{"compound": "monoclinic Mo36 N19", "space_group": "Cm", "method": "DFT-r2SCAN", "mass per unit volume [g/cm^3]": 9.47, "energy above the convex hull of competing phases [meV per atom]": 20, "energy of cohesion [eV/atom]": 5.70, "N(EF) [per eV per atom]": 0.42}
{"compound": "CaSiN2", "space_group": "I-42d", "method": "DFT-r2SCAN", "mass per unit volume [g/cm^3]": 3.33, "energy above the convex hull of competing phases [meV per atom]": 17, "energy of cohesion [eV/atom]": 5.51}